r2SCAN + transition-state theory gives interstitial hydrogen in amorphous indium gallium zinc oxide (In:Ga:Zn = 2:1:2) (realization no. 2 of the 161-atom cell) (remark: a learned potential made the glass; the activation energy is too high, to judge by measurements) a log10 of the defect diffusion coefficient in cm²/s for charge state +1 at 100 °C of -20.2, a log10 of the defect diffusion coefficient in cm²/s for charge state +1 at 200 °C of -16.2, a log10 of the defect diffusion coefficient in cm²/s for charge state +1 at 300 °C of -13.5 and a log10 of the defect diffusion coefficient in cm²/s for charge state +1 at 400 °C of -11.6. HSE06 on r2SCAN geometries predicts that an In atom (neighbours O at 2.07, 2.10, 2.13, 2.14 and 2.36 Å; nearest metal Ga at 3.13 Å; 4.28 Å from the defect) at an O vacancy (charge +1; the missing O was bonded to 1 In, 1 Ga and 2 Zn; nearest metals Zn at 1.8 Å, In at 2.0 Å, Zn at 2.3 Å, Ga at 2.5 Å and Zn at 3.2 Å) in non-crystalline In–Ga–Zn oxide with [In]:[Ga]:[Zn] = 1:1:2 (remark: a learned potential made the glass; it may ionize in a larger cell; this form is never the stable one in HSE06) has a s-projected atomic spin population (PAW sphere) of 0.003 electrons, a p contribution to the atom's net spin in its projector augmented-wave (PAW) sphere of 0.000 electrons and an on-site d spin population (PAW sphere) of 0.000 electrons. r2SCAN+rVV10 predicts that one HF molecule in borophosphosilicate glass with three B and two P to 14 Si (modelled as Si28B6P4O75) (at one cell's lowest site, centred 2.58 Å from the nearest atom of the undisturbed glass, closest contact H to O 1.56 Å, at rest) (remark: the glass is a bond-switching model; for the intact gas, which may also react with the glass) has an ω_harm of the guest (highest mode, fixed host) of 3110 cm^-1, a rigid-host harmonic frequency ω of guest mode 2 (in descending order of frequency) of 860 cm^-1, a 3rd highest harmonic normal-mode frequency of the gas species with the glass network fixed of 830 cm^-1, a harmonic wavenumber ν̃ of the 4th highest guest mode in a rigid glass matrix of 230 cm^-1, a harmonic wavenumber ν̃ of the 5th highest guest mode in a rigid glass matrix of 90 cm^-1 and a harmonic wavenumber ν̃ of the 6th highest guest mode in a rigid glass matrix of 80 cm^-1. HSE06 predicts that gallium incorporated on the hafnium sublattice in Hf1 O4 Zr1 in Pc, no. 7 (polar orthorhombic phase, Hf and Zr in alternate (001) planes, charge +1, spin 1, about C1 symmetry, nucleus: Zr with 7 O at 2.02 to 2.35 Å, 2.35 Å from the atom with the most spin) (remark: a lower, rearranged state exists; the isotropic part is numerically unsure by about 3 MHz; the isotropic part lacks core polarization) has an A(⁹¹Zr) principal value (smallest in magnitude) of 4.33 MHz, an intermediate-magnitude principal value of the ⁹¹Zr hyperfine tensor of 4.58 MHz and a largest-magnitude principal value of the ⁹¹Zr hyperfine tensor of 5.11 MHz. HSE06 gives substrate-free 1L 2H-MoS2 with one Na adatom (remark: a carrier spreads over the cell; such sites, shapes and spins missed their lab check) a total magnetic moment (spin only) in charge state 0 of 1 μB, a shortest Na–S interatomic distance at charge 0 of 2.77 Å, a Δz of Na above the outermost atomic plane (q = 0) of 2.05 Å and a net Bader charge of Na in the 0 charge state of 0.90 e. r2SCAN ΔSCF gives an O atom (neighbours Ga at 1.80 Å (which has 4 O), Zn at 1.90 Å (3 O), Zn at 1.93 Å (4 O); 2.47 Å from the defect) at interstitial H (charge -1; as H on metal; nearest metals Zn at 1.6 Å, Zn at 1.7 Å, Zn at 2.4 Å, Zn at 2.8 Å and Ga at 3.5 Å) in amorphous Ga-Zn oxide (Ga:Zn = 2:1) (remark: not checked against measurements; a learned potential made the glass; usually not the lowest form at this charge; includes a lasting rearrangement of the glass; without the cell's charged background, about 0.2 eV higher per unit of positive charge) a XPS chemical shift ΔEb of the O 1s level relative to its mean in the defect-free film of -0.40 eV. r2SCAN+rVV10 gives a free-standing (100) slab of monoclinic (P21/c) ZrO2 with 3 cation layers (bare surfaces) (remark: not checked against measurements) an average bond length of 2-fold coordinated O at the surface with the lower vacuum level of 1.99 Å, an average QTAIM atomic charge of O coordinated to 2 cations at the surface with the lower vacuum level of -1.27 e, an average bond length of 3-fold coordinated O at the surface with the lower vacuum level of 2.17 Å and an average QTAIM atomic charge of O coordinated to 3 cations at the surface with the lower vacuum level of -1.36 e. vdW-DF2 predicts that the ethanol/Mo(110) adsorption system with a clean substrate surface (intact molecule, surface coverage 0.89 nm^-2) (remark: the same calculation in r2SCAN+rVV10 missed its lab check) has an adsorption energy (negative if bound) of -0.67 eV. r2SCAN+rVV10//rev-vdW-DF2 gives *SiFI2 → *SiI2 + *F on NiSi2(111) (Si-terminated) (remark: the same calculation in rev-vdW-DF2 missed its lab check; a reactant or product has no intact minimum) an ETS − EIS, with the adsorbed reactant as initial state of 1.10 eV. HSE06 on r2SCAN+rVV10 geometries gives layered hexagonal Al0.75Sc0.25N doped with 8.33 cat% Y, held flat (in-plane lattice fixed to that of wurtzite (0001) at 0% biaxial strain, one Al32Sc12Y4N48 special quasirandom structure) (remark: not checked against measurements) a valence band maximum relative to that of the wurtzite film, aligned at the anions of 1.31 eV and a conduction band offset (this phase's CBM minus the wurtzite film's, aligned on the anions) of -0.64 eV. ωB97M-V//ωB97X-D3(BJ) predicts that gaseous MoF5(NH2) (name: amidopentafluoromolybdenum) has a positive-ion energy change on relaxing from the neutral's geometry of -1.32 eV and a ΔE for anion relaxation from the neutral equilibrium structure of -0.73 eV. r2SCAN ΔSCF on r2SCAN+rVV10 geometries gives a P atom (bonded to 3 O and C) of intact adsorbed BuPO3H2 on hydroxylated monoclinic HfO2(-111), with 2.3 terminal OH and 2.3 bridging OH per nm² (coverage 0.76 per nm²) (remark: not checked against measurements; at best metastable, as a reacted form is lower) a core-level P 2p3/2 binding-energy shift (relative to P bonded to 3 O and C in gaseous BuPO3H2) of -0.72 eV, an initial-state part of the P 2p3/2 shift (relative to P bonded to 3 O and C in gaseous BuPO3H2) of 0.52 eV and a final-state (screening) part of the P 2p3/2 shift (relative to P bonded to 3 O and C in gaseous BuPO3H2) of -1.24 eV. scalar-relativistic CCSD(T) predicts that an isolated pair of neutral Ti and Zn atoms (lowest electronic state found, relative to the separate atoms) (remark: not checked against measurements) has a potential energy of interaction with the atoms 0.5 Å apart of 1151.4 eV, a potential energy of interaction with the atoms 0.6 Å apart of 605.4 eV, a potential energy of interaction with the atoms 0.7 Å apart of 346.3 eV, a potential energy of interaction with the atoms 0.8 Å apart of 212.1 eV, a potential energy of interaction with the atoms 0.9 Å apart of 135.0 eV and a potential energy of interaction with the atoms 1 Å apart of 87.14 eV. PBEsol ΔSCF on r2SCAN+rVV10 geometries predicts that a surface N atom (bonded to 2 H and Si, and to Zn of the adsorbate; level with the adsorbate-free surface's top heavy atom) beside intact adsorbed ZnEt2 on NH2/NH-terminated β-Si3N4(0001) with 6.0 NH2 nm⁻² and 6.0 NH nm⁻² (areal coverage of 0.67 per square nanometer) (remark: its lab check passed, but had no case like this) has an EB(N 1s) (adsorbate-free surface E_vac = 0, calibrated to one experimental line) of 402.36 eV and an EB(N 1s) − EB(substrate N 1s) of 1.81 eV. r2SCAN+rVV10 predicts that the band of the C-H stretch of CH3 bonded to Si (one mode per cell) on amorphous SiO2 with 4.1 Si-CH3 per nm² (in-plane cell area of 1.5 nm²) (remark: such values missed their lab check in r2SCAN+rVV10; one small patch, and a learned potential made the glass) has a harmonic normal-mode frequency of 3277 cm^-1, a Morse estimate of the anharmonic vibrational wave number of 3152 cm^-1 and a harmonic wavenumber ν̃ of the deuterated analogue (D instead of H) of 2411 cm^-1. PBEsol gives polar orthorhombic (Pca21) HfO2 with Gd on 6.25% of the cation sites and Ta on 6.25% of the cation sites (fully relaxed (zero stress), one Hf28Gd2Ta2O64 SQS realization, single ferroelectric domain, Voigt axes 1 ∥ long lattice vector and 3 ∥ P counted from fluorite) (remark: not checked against measurements) a piezoelectric coefficient d33 of -2.2 pm/V, a piezoelectric coefficient d31 of -2.9 pm/V, a piezoelectric coefficient d32 of -1.8 pm/V, a piezoelectric coefficient d15 of -2.5 pm/V, a piezoelectric coefficient d24 of 8.2 pm/V and an effective piezoelectric coefficient d33,f of a clamped film along c of -3.76 pm/V. CCSD(T)//PBE0-D3(BJ) gives the gas-phase reaction IrCp(cod) + H2 → IrH(cod) + CpH (cod: 1,5-cyclooctadiene) (remark: not checked against measurements) a heat of reaction at 298 K (ΔH, negative if exothermic) of 240.3 kJ/mol. HSE06 on r2SCAN geometries predicts that an O atom (bonded to 2 In and 1 Ga at 1.86 to 2.14 Å) in amorphous ternary oxide containing indium and gallium in a mole ratio of 3 to 1 (pristine, quenched model 3) (remark: such values missed their lab check; a learned potential made the glass) has a C_Q (e²qQ/h) of ¹⁷O of 5.67 MHz. PBEsol gives rutile TiO2 (pseudomorphic (101) film on WO2, P1 symmetry) (remark: not checked against measurements) a calculated band gap Eg of 2.22 eV. ωB97M-V//ωB97X-D3(BJ) gives gas-phase fragmentation of the SiH2FI⁻ anion to I⁻ and neutral SiH2F (remark: not checked against measurements) a D(0 K) of 0.77 eV. rev-vdW-DF2 predicts that Ti substituting for one Si atom in the outermost atomic layer of Si-terminated Mo3Si(110) (remark: this method missed its lab check on pure metals) has a substitution energy of Ti for Si relative to bulk Ti and bulk Si of 1.50 eV and a segregation energy relative to the equivalent site 3.2 Å below the surface (negative if this site is favored) of 0.50 eV. HSE06 on r2SCAN+rVV10 geometries predicts that polar orthorhombic (Pca21) HfO2 with Er on 6.25% of the cation sites and compensating vacancies on 1.56% of the O sites (zero stress, single Hf30Er2O63 SQS, homogeneous polarization switching via Pbcm, O ions crossing the cation planes) (remark: 4f levels left out) has a calculated band gap Eg (at the transition state) of 4.76 eV. ωB97M-V//ωB97X-D3(BJ) gives the gas-phase dissociative electron attachment e⁻ + GeH3(NH2) → GeH3 + NH2⁻ (remark: not checked against measurements) a thermochemical threshold at 0 K of 2.85 eV. ωB97X-D3(BJ) predicts that the product complex for the gas-phase ligand-exchange reaction AlF3 + Al(CH3)3 → Al(CH3)F2 + Al(CH3)2F (spin multiplicity 1) has an Al–F distance (bond formed in the reaction) of 1.85 Å and a Mayer bond order of the Al–F bond formed in the reaction of 0.54. LDA + Kubo-Greenwood on PBEsol geometries gives Si randomly substituted for W in W in Im-3m, no. 229 (12.0 defects per 100 lattice sites, static lattice, directionally averaged) (remark: not checked against measurements; spin-orbit coupling, which is left out, would probably raise it) an electrical resistivity in the T → 0 limit of 114 micro-ohm cm and a ρ_res/c (c = defect concentration) of 9.5 μΩ cm per % of sites. r2SCAN on r2SCAN+rVV10 geometries predicts that 2H-phase MoS2 (P63/mmc) with 12.5% substitution of Re for Mo (dopant density 2.3×10²¹ cm⁻³) (bulk layered material, neutral dopants in a periodic supercell, r2SCAN+rVV10 lattice constants of the pristine host) (remark: the same calculation in HSE06 missed its lab check) has a SOC-induced change in the optical effective mass (undoped host, rigid-band approximation, same electron concentration) of 1 %. r2SCAN predicts that an O atom (bonded to 4 In; 3.94 Å from the defect) at interstitial H (charge -1; as H on metal; nearest metals Ga at 1.6 Å, Zn at 2.0 Å, Ga at 2.8 Å, In at 3.0 Å and Ga at 3.3 Å) in glassy InGaZnO4 (remark: such values missed their lab check; a learned potential made the glass; usually not the lowest form at this charge; includes a lasting rearrangement of the glass) has a C_Q (e²qQ/h) of ¹⁷O of -2.76 MHz and an EFG asymmetry parameter η of 0.45. RPBE//rev-vdW-DF2 gives the reaction Ti(CH3CH(CH3)O)2* → Ti(CH3CH(CH3)O)* + CH3CH(CH3)O* on Al-terminated γ-TiAl(110) (remark: may include the slab's own magnetism) an ETS − EIS, with the adsorbed reactant as initial state of 1.17 eV. LDA predicts that tetragonal (P42/nmc) ZrO2 with La on 12.5% of the cation sites and compensating vacancies on 3.12% of the O sites, with the dopants clustered on neighbouring sites (no external stress, supercell composition Zr28La4O62) (remark: the same calculation in r2SCAN+rVV10 missed its lab check) has an average low-frequency dielectric constant at constant strain of 42.9, a lowest eigenvalue of the clamped static dielectric tensor of 23.3, a median principal value of the static relative permittivity tensor, constant strain of 43.8 and a largest eigenvalue of the static dielectric tensor at fixed strain of 61.7. a collision-limit estimate on CCSD(T)//PBE0-D3(BJ) gives the gas-phase reaction SbMe2(SH) → SbMe2 + SH (remark: not checked against measurements) a common logarithm of an upper bound on the high-pressure-limit rate constant in s⁻¹ at 200 °C of -11.9, a common logarithm of an upper bound on the high-pressure-limit rate constant in s⁻¹ at 300 °C of -6.8 and a common logarithm of an upper bound on the high-pressure-limit rate constant in s⁻¹ at 400 °C of -3.2. rev-vdW-DF2 predicts that bond cleavage in N2H4* to yield NH2NH* and H* on Rh(111) with an acetylacetonate adlayer of 1.9 ligands nm⁻² (1.57 nm² cell, acac: acetylacetonate) (remark: this method missed its lab check on clean surfaces' barriers; the barrier may be too high, as the path starts above the reactants' lowest state; any barrier to entering the layer is left out) has a transition-state energy referenced to the vapor-phase reactant of -0.76 eV. r2SCAN-D4//ωB97X-D3(BJ) gives electron-impact cracking of SrI2 gas to SrI⁺ + I + 2e⁻ (remark: not checked against measurements) a thermochemical threshold at 0 K of 9.22 eV.